First-principles data

interstitial O defect in the near-interface region of an amorphous Al2O3/bixbyite In2O3(001) stack, 0.0 Å into the amorphous Al2O3 from interface 2, bonded to 1 Al + 1 In + 1 O at charge +2, bonded to 4 In at charge -2 by HISS (remark: one site in one model; the defect moves or rebonds away from this site; its depth differs with its charge; the same calculation in HSE06 missed its lab check) → charge-transition level (0/-2) above the valence band edge of bixbyite In2O3 3.14 eV